Simulation summary

FeB-type YCu, neutral native Cu interstitial (Cu_i), 32-atom supercell; optB88-vdW; electronic DOS in a window of about ±0.4 eV centered on the Fermi energy: 0.786 states/eV per atom
Ba2PtAs2 in C2/m, P-on-As substitution (PAs) (3-fold site), 1/12 substitution; r2SCAN; electronic DOS in a window of about ±0.4 eV centered on the Fermi energy: 0.404 states/eV per atom
TiPdGe in P-62m; HSE06 (remark: doubtful: the average over energy may be far from the value at the Fermi level itself, and can even change the other way); electronic DOS in a window of about ±0.4 eV centered on the Fermi energy: 0.346 states/eV per atom
Ga5Al3N5P3 in P3m1, Si-on-Ga substitution (SiGa) (site 4 of 5), 1/15 substitution; LDA; electronic DOS in a window of about ±0.4 eV centered on the Fermi energy: 0.110 states/eV per atom
Fe3Ga in Pm-3n, Cr-on-Fe substitution (CrFe), 1/24 substitution; PBEsol (remark: doubtful); electronic DOS in a window of about ±0.4 eV centered on the Fermi energy: 0.769 states/eV per atom; near-EF spin polarization: -7.16 %; net spin magnetic moment per cell: 46.43 Bohr magnetons; highest spin magnetic moment among all atomic sites: 2.306 Bohr magnetons
Sc6PtP2Se3 in P-1; HSE06; electronic DOS in a window of about ±0.4 eV centered on the Fermi energy: 0.381 states/eV per atom
LaYAuSi3 in Fmmm, Cd-on-Au substitution (CdAu), 1/4 substitution; HISS; electronic DOS in a window of about ±0.4 eV centered on the Fermi energy: 0.267 states/eV per atom
ScTeSe in Cmcm, P-on-Te substitution (PTe), with 12.5% phosphorus; PBEsol; electronic DOS in a window of about ±0.4 eV centered on the Fermi energy: 0.278 states/eV per atom
Ca2MgAg4Al3 in P-4m2, Ti-on-Ca substitution (TiCa), with 25% titanium; HSE06; electronic DOS in a window of about ±0.4 eV centered on the Fermi energy: 0.345 states/eV per atom; near-EF spin polarization: -7.92 %; net spin magnetic moment per cell: 1.336 Bohr magnetons; highest spin magnetic moment among all atomic sites: 1.457 Bohr magnetons
Y2Ir4NiGa3 in C222, Ge-on-Ga substitution (GeGa) (4-fold site), 1/9 substitution; HSE06; electronic DOS in a window of about ±0.4 eV centered on the Fermi energy: 0.421 states/eV per atom
Ti3TaC2 in R-3m, Ge-on-C substitution (GeC) (next to 6 Ti), 1/8 substitution; SOGGA; electronic DOS in a window of about ±0.4 eV centered on the Fermi energy: 0.702 states/eV per atom
LaRuIn in P31m; HSE12s; electronic DOS in a window of about ±0.4 eV centered on the Fermi energy: 0.601 states/eV per atom
UReB3 in P6_3/mmc, La-on-U substitution (LaU), 1/6 substitution; r2SCAN; electronic DOS in a window of about ±0.4 eV centered on the Fermi energy: 0.466 states/eV per atom
Nb2MoWS6Se2 in P1; GFN1-xTB (tight binding); electronic DOS in a window of about ±0.4 eV centered on the Fermi energy: 0.613 states/eV per atom; mixing energy relative to NbMoS3Se and NbWS3Se in the Cm structure: -1.260 meV per atom
Zr5Ni4Al in P4/m, Nb substituting for Zr (4-fold site), 1 in 15; PBEsol; electronic DOS in a window of about ±0.4 eV centered on the Fermi energy: 0.825 states/eV per atom
SrCu2Al3 in P6/mmm; HSEsol (remark: doubtful); electronic DOS in a window of about ±0.4 eV centered on the Fermi energy: 0.239 states/eV per atom